KNa$_{2}$PO$_{3}$S [Cm, #8], neutral sodium antisite on the potassium site, vs. pure elements, 32 atoms/cell by PBEsol => defect formation energy 0.5 eV
CsRb$_{2}$MgBr$_{5}$ [Immm, #71], (100)-oriented surface, film thickness 7.9 Å by HISS => theoretical smallest direct gap 4.508 eV
HfB$_{12}$ [Fm$\bar{3}$m, #225], (001)-oriented surface, film thickness 11.0 Å by PBEsol => work function 5.3 eV
D019 Fe$_{3}$Ge [P6$_{3}$/mmc, #194], substitutional nickel on the germanium site, 1 of 6 replaced by HISS => density of states within about 0.4 eV of the Fermi level 0.273 states/eV per atom, spin polarisation near the Fermi level -13.57 %, net spin moment of the cell 50.45 μB, largest spin moment on one atom 3.012 μB